{"formula": "h-BN", "case": "defect pair of B-site C and a B monovacancy, measured cell parameters, net charge -1, electron spin 1/2, defect symmetry close to Cs", "xc": "HSE", "net spin on all the B atoms [electrons]": 0.01, "net spin on all the C atoms [electrons]": 0.00, "net spin on all the N atoms [electrons]": 0.99}